| compound | case | method | remark | result |
|---|---|---|---|---|
| (010)-oriented 180° domain boundary in polar orthorhombic ZrO₂, space group Pca2_1 | keeping the tetragonal pattern, polar layers in register, biaxial ε = -1% transverse to the polar axis | r2SCAN+rVV10 | not checked against measurements | calculated bandgap (of a single domain, on the supercell's k-mesh) 4.4 eV; calculated bandgap (with the walls, on the supercell's k-mesh) 4.4 eV; valence band edge relative to the single-domain value 0.03 eV; change in conduction band minimum from the single-domain value 0.03 eV |
| polar orthorhombic (Pca21) ZrO2 with Sc on 6.25% of the cation sites and compensating vacancies on 1.56% of the O sites | (001) film at +2% biaxial strain, one quasi-random Zr30Sc2O63 cell, lowest unconstrained path found for polarization reversal in 32 formula units | HSE06 on r2SCAN+rVV10 geometries | - | calculated bandgap (at the transition state) 5.1 eV |
| cerium-doped HfO₂ in the polar Pca2_1 phase, Ce on 6.25% of cation sites | no applied stress, one quasirandom Hf₃₀Ce₂O₆₄ supercell, single-domain homogeneous reversal, Pbcm-mediated, O crossing from one side of the cation planes to the other | HSE06 on r2SCAN+rVV10 geometries | - | calculated bandgap (at the transition state) 4.0 eV |
| perovskite BaTiO3 with 2 Y for Ti and 1 O vacancy in 8 formula units | lowest arrangement found, stress-free, space group P1 | DD-PBE0 on r2SCAN+rVV10 geometries | not checked against measurements | calculated bandgap 4.5 eV |
| tetragonal P42/nmc phase of HfO₂ in which aluminum replaces 6.25% of the cations, filling consecutive cation planes normal to the polar phase's b axis one at a time, and 1.56% of the oxygen atoms are removed for charge balance | supercell of Hf₃₀Al₂O₆₃, σij = 0 for all components | r2SCAN meta-GGA | not checked against measurements; the tetragonal cell is distorted, and is tetragonal only on average | calculated bandgap (counting any defect levels) 4.9 eV |
| w-Al₀.₇₅Sc₀.₂₅N with 8.33% P on the anion sublattice | zero stress, one Al₃₆Sc₁₂P₄N₄₄ special quasirandom structure (SQS) | DFT (PBEsol) | the same calculation in HSE06 missed its lab check | calculated bandgap (counting any defect levels) 1.8 eV |
| layered hexagonal (held flat) GaN with Si on 12.5% of the cation sites and compensating vacancies on 4.17% of the cation sites | stress-free, one quasi-random Ga40Si6N48 cell | r2SCAN meta-GGA | the same calculation in HSE06 missed its lab check | calculated bandgap (counting any defect levels) 2.0 eV |
| Ruddlesden–Popper (RP) compound Ca₃Hf₂O₇ | (001) film at -2% biaxial strain, space group Cmc21 | DFT (PBEsol) | not checked against measurements | calculated bandgap 4.4 eV |
| TiO₂:Al (rutile, 2 Al_Ti + 1 V_O in 16 f.u.) | lowest arrangement found, (110) film at -1% biaxial strain, space group Fmm2 | r2SCAN+rVV10 | not checked against measurements; the rutile cell can't hold a distortion that may lower it; for one orientation of the dopants | calculated bandgap 2.4 eV |
| a 4-layer stack of InSe in AbbA BccB CaaC BccB stacking | sites lettered from the bottom, anions in capitals | rev-vdW-DF2 with spin-orbit coupling | not checked against measurements | calculated bandgap 0.6 eV |
| germanium-doped ZrO₂ in the polar Pca2_1 phase, Ge on 6.25% of cation sites | (001) layer under equibiaxial strain of 0%, one Zr₃₀Ge₂O₆₄ special quasi-random cell, domain-wall-free switching through Pbcm with oxygen displaced across the cation layers | HSE06 on r2SCAN+rVV10 geometries | - | calculated bandgap (at the transition state) 5.1 eV |
| tetragonal polymorph of HfO₂ (P42/nmc) with 12.5% of its cation sites taken by Ga and 12.5% by Ta | zero stress, one Hf₂₄Ga₄Ta₄O₆₄ special quasirandom structure (SQS) | HSE06 on r2SCAN+rVV10 geometries | not checked against measurements; the tetragonal cell is distorted, and is tetragonal only on average | calculated bandgap (counting any defect levels) 5.5 eV |
| antipolar orthorhombic (Pbca) ZrO2 with Mn on 3.12% of the cation sites and compensating vacancies on 1.56% of the O sites | stress-free, one quasi-random Zr31MnO63 cell | r2SCAN+rVV10 | not checked against measurements | calculated bandgap (counting any defect levels) 2.2 eV |
| monoclinic (P21/c) Hf0.5Zr0.5O2 with S on 6.25% of the anion sites | zero stress, one Hf₁₆Zr₁₆O₆₀S₄ special quasirandom structure (SQS) | HSE06 hybrid DFT | not checked against measurements | calculated bandgap (counting any defect levels) 3.5 eV |
| tetragonal (P42/nmc) ZrO2 with Al on 6.25% of the cation sites and V on 6.25% of the cation sites | stress-free, one quasi-random Zr28Al2V2O64 cell | HSE06 hybrid DFT | not checked against measurements; the tetragonal cell is distorted, and is tetragonal only on average | calculated bandgap (counting any defect levels) 4.2 eV |
| (Ga, Ta) co-doped SrTiO₃ perovskite (1 Ga and 1 Ta on Ti sites per 4 f.u.) | most stable configuration found, fully relaxed cell, P4 symmetry | HSE06 on r2SCAN+rVV10 geometries | not checked against measurements | calculated bandgap 3.4 eV |